formula	space group	case	method	remark	formation energy E_f [eV]
Ca4Pt3	R-3m, no. 166	neutral vacancy on the Pt sublattice (V_{Pt}) (site 2 of 2), 28-atom supercell, Pt-rich conditions	HSE06	doubtful: it includes the strain energy of another functional's geometry	2.15
Mg5IrPt4	P4/mmm, no. 123	neutral vacancy on the Ir sublattice (V_{Ir}), 40-atom supercell, referenced to the pure elements	HSE06	doubtful: it includes the strain energy of another functional's geometry	0.70
C15 LuRh2	Fd-3m, no. 227	neutral Lu on the Rh site (Lu_{Rh}), 24-atom supercell, Lu-rich conditions	SevenNet-0 (machine-learned potential)	-	-0.83
PtNi6AgAl8	Cmmm	neutral Ni vacancy (site 1 of 3), 32-atom cell, from the pure elements	r2SCAN	-	1.09